| Formula | Space group | System | Method | Result | lab value |
|---|---|---|---|---|---|
| orthorhombic Ga<sub>2</sub>B<sub>2</sub>N<sub>3</sub>As | Imm2 | - | HLE16 | calculated E<sub>g</sub> (direct) 2.399 eV | - |
| monoclinic Mg<sub>2</sub>Cd<sub>5</sub>S<sub>5</sub>Se<sub>2</sub> | Cm | - | TASK | calculated E<sub>g</sub> (direct) 2.808 eV | - |
| LiSr4TaNb2O12 | I4/mmm | - | evGW@r2SCAN | calculated E<sub>g</sub> (direct) 5.084 eV | - |
| monoclinic AuCl<sub>3</sub> | P2<sub>1</sub>/c | under 2 GPa | GW (G0W0@PBEsol) | calculated E<sub>g</sub> (direct) 2.698 eV | - |
| monoclinic C<sub>28</sub>H<sub>16</sub>N<sub>2</sub> | C2/c | under 4.5 GPa | non-SCC DFTB+LJ (tight binding) | calculated E<sub>g</sub> (direct) 1.759 eV | - |
| hexagonal RbPbGeO<sub>3</sub>F | P-6m2 | in the CsPbGeO<sub>3</sub>F lattice | HSE06 hybrid DFT | calculated E<sub>g</sub> (direct) 4.439 eV | - |
| wurtz-stannite Cu<sub>2</sub>ZnSiS<sub>4</sub> | - | uniaxial strain ∥ [010]: +1.5% | HSE06 hybrid DFT | calculated E<sub>g</sub> (direct) 2.747 eV | unstrained Cu2ZnSiS4 (wurtz-stannite, Pmn21): smallest direct gap 3.48 eV (single crystal, E parallel to c, extrapolated to 0 K, piezoreflectance) |
| Pb2Y2ZnW2O12 | R-3 | - | HSE06 hybrid DFT | calculated E<sub>g</sub> (direct) 3.786 eV | - |
| CdSnMg2Te4 | I-4 | - | HSE06 hybrid DFT | calculated E<sub>g</sub> (direct) 2.045 eV; direction-averaged hole mass m<sub>h</sub> (harmonic mean) 0.546 m0; median of the energy distribution of optical transitions 4.371 eV | - |
| monoclinic CaGe<sub>4</sub>O<sub>9</sub> | C2 | - | HSE06 hybrid DFT | calculated E<sub>g</sub> (direct) 5.135 eV | - |
| ordered Sn$_{0.5}$Ge$_{0.5}$Se$_{0.125}$S$_{0.125}$Te$_{0.75}$ | P$\bar{1}$ | +1.2% biaxial strain in the (001) plane | HSE06 hybrid DFT | calculated E<sub>g</sub> (direct) 0.444 eV | - |
| monoclinic Ge<sub>2</sub>Bi<sub>2</sub>Te<sub>5</sub> | Cm | +0.8% (100) biaxial strain | HSE06 hybrid DFT | calculated E<sub>g</sub> (direct) 0.574 eV; strain energy 1.047 meV atom⁻¹; direction-averaged in-plane stress σ<sub>ip</sub> (positive for tension) 0.677 GPa | - |